KBiCl4 in No. 2 was studied in r2SCAN+rVV10, where its density equals 3.84 g/cm³, its energy above competing phases equals 17 meV/atom and its cohesive energy equals 3.05 eV/atom.
CaSnN2 in No. 227 was studied in r2SCAN, where its density equals 5.95 g/cm³ and its cohesive energy equals 4.33 eV/atom.
Ag2Co2In(PO4)3 in C2/c was studied in r2SCAN+U, where its density equals 5.32 g/cm³ and its energy above competing phases equals -3 meV/atom.
Within PBEsol, Nb3Tc4Ga2 in No. 139 is found to have a density of 9.87 g/cm³, an energy above competing phases of 8 meV/atom and a states at Fermi level of 0.49 per eV per atom.
MoRuB4 in Pmmn was studied in r2SCAN, where its density equals 7.28 g/cm³, its energy above competing phases equals 18 meV/atom, its cohesive energy equals 6.48 eV/atom and its states at Fermi level equals 0.19 per eV per atom.
Within r2SCAN, In2ThO4 in P4/mmm is found to have a density of 7.39 g/cm³, an energy above competing phases of 73 meV/atom and a cohesive energy of 5.77 eV/atom.
scandium monoselenide (ScSe) in No. 194 was studied in r2SCAN, where its density equals 5.05 g/cm³, its energy above competing phases equals -48 meV/atom, its cohesive energy equals 5.11 eV/atom and its states at Fermi level equals 0.45 per eV per atom.
Within r2SCAN, Pb6SnAs7 in R-3 is found to have a density of 8.62 g/cm³, a cohesive energy of 2.88 eV/atom and a states at Fermi level of 0.398 per eV per atom.
Within r2SCAN, SmPd4Ag4 in No. 139 is found to have a density of 10.77 g/cm³ and a states at Fermi level of 0.257 per eV per atom.
Within r2SCAN+U, TiV2O4 in Fd-3m is found to have a density of 4.59 g/cm³ and an energy above competing phases of -3 meV/atom.
Within r2SCAN+rVV10, In2SnTe3 in No. 71 is found to have a density of 6.65 g/cm³, an energy above competing phases of 46 meV/atom, a cohesive energy of 3.03 eV/atom and a states at Fermi level of 0.47 per eV per atom.
Within r2SCAN+rVV10, C49 titanium disilicide is found to have a density of 4.09 g/cm³, an energy above competing phases of -31 meV/atom, a cohesive energy of 5.43 eV/atom and a states at Fermi level of 0.24 per eV per atom. As measured, it has a density of 3.85 g/cm³ (C49, X-ray).
Within r2SCAN+rVV10, Tl2In2Ga2Te9 in No. 81 is found to have a density of 6.53 g/cm³, an energy above competing phases of 35 meV/atom and a cohesive energy of 2.93 eV/atom.
Ge2SeCl2 in No. 160 was studied in r2SCAN+D4, where its density equals 3.70 g/cm³ and its energy above competing phases equals 105 meV/atom.
Si3PON5 in P21 was studied in r2SCAN, where its density equals 2.90 g/cm³, its energy above competing phases equals 6 meV/atom and its cohesive energy equals 5.73 eV/atom.
Ag2MgTe2 in No. 43 was studied in r2SCAN+rVV10, where its density equals 5.98 g/cm³, its energy above competing phases equals 83 meV/atom and its cohesive energy equals 3.01 eV/atom.